First-principles data

compound	symmetry	system	functional	remark	surface energy [J/m²]	measured
plutonium osmium boride PuOsB4	Cmmm	(0 1 0)-oriented surface, 9.4 Å slab	DFT-PBEsol	not the ground state	2.95	-
niobium vanadium oxide NbVO5	P4/nmm	(1 0 0)-oriented surface, 16.9 Å slab	SevenNet-l3i5+D3(BJ) (machine-learned potential)	-	0.78	-
cesium silver bromide Cs5AgBr4	I4/mmm	(1 1 0)-oriented surface, 3.6 Å slab	DFT-r2SCAN	-	0.10	-
titanium tantalum antimonide TiTaSb	I4/mmm	(0 0 1)-oriented surface, 7.1 Å slab	PET-OMat-S (machine-learned potential)	-	0.56	-
BaPd2Ag4	I4/mmm	(100) surface, 10.5 Å film	DFT (LDA)	doubtful: it includes the strain energy of another functional's geometry	1.14	-
(1 0 0) Fr2MoOCl5 surface	I4mm	3.6 Å slab	r2SCAN+D3(BJ)-ATM	doubtful: it includes the strain energy of another functional's geometry	0.17	-
(0 0 1) intermetallic Ta5NbMo6 surface	Immm	6.8 Å slab	DFT-HSE06	doubtful: it includes the strain energy of another functional's geometry	3.13	-
(1 0 0) intermetallic Mg5LaY2 surface	I4/mmm	7.9 Å slab	HISS	doubtful: it includes the strain energy of another functional's geometry	0.98	-
(1 1 0) intermetallic Hf4RhIn surface	P4/mmm	9.1 Å slab	PET-OMat-S (machine-learned potential)	-	1.58	-
(11-20) body-centered cubic V surface	-	10.7 Å slab	HISS	doubtful: it includes the strain energy of another functional's geometry	2.69	V (bcc, Im-3m): mean surface energy = 2.5 J/m²
barium copper oxide Ba3Cu2O5	Immm	(0 1 0)-oriented surface, 4.0 Å slab	DFT-PBEsol	-	0.73	-
ZrInSb2	Amm2	(010) surface, 4.0 Å film	SCAN+rVV10	doubtful: it includes the strain energy of another functional's geometry	0.94	-
tin telluride SnTe3	P4/nmm	(1 0 0)-oriented surface, 8.8 Å slab	DFT-r2SCAN	-	0.19	-
(11-20) Cd3STe2 surface	P3m1	11.1 Å slab	PET-OMAD-S (machine-learned potential)	-	0.22	-
(0 0 1) intermetallic SrZn surface	Pnma	12.4 Å slab	r2SCAN+D3(BJ)-ATM	-	0.64	-
bismuth tantalum oxide BiTaO4	Cm	(0 1 0)-oriented surface, 5.9 Å slab	DFT-r2SCAN	-	0.54	-
(1 0 0) intermetallic LaPtGa2 surface	Cmcm	8.7 Å slab	r2SCAN+SOC	doubtful: it includes the strain energy of another functional's geometry	1.24	-
(0 0 1) intermetallic NbNi2 surface	I4/mmm	3.9 Å slab	DFT-PBEsol	-	2.74	-
(10-10) Na3Ba3PBi2 surface	P-62m	14.5 Å slab	DFT-r2SCAN	-	0.61	-
vanadium nickel germanide VNiGe	P2_1/m	(0 1 0)-oriented surface, 10.1 Å slab	DFT-r2SCAN	-	2.12	-
RhAl6Ge2	P-62m	(10-10) surface, 5.8 Å film	r2SCAN+SOC	-	0.77	-
(1 1 0) intermetallic Ti5In4Al surface	P4/mmm	8.3 Å slab	DFT-r2SCAN	-	1.44	-
ScAg2InO4	P-3m1	(10-10) surface, 5.6 Å film	DFT-r2SCAN	-	0.82	-
Ir2Ni	Immm	(001) surface, 11.7 Å film	optB88-vdW	doubtful: it includes the strain energy of another functional's geometry	3.65	-